Computed values

With HSE06, we obtain for a (010)-oriented surface of Ga$_{4}$NP$_{2}$As (Cm, monoclinic) (thickness t = 3.7 Å) a VBM depth below vacuum of 6.20 eV. With PBEsol, we obtain for LaMoO$_{4}$ (I4$_{1}$/amd, tetragonal) a volume of 15.9 A^3/atom.